Computed values

formula  symmetry  case  functional  remark  binding energy E$_b$ of the defect pair (negative for attraction) [eV]
Zn25Fe2Se27  Imm2  close pair  DFT-PBEsol  doubtful: the cells may differ in a second way, such as a distortion that only some of them made, so their differences needn't come from the stated change  -0.012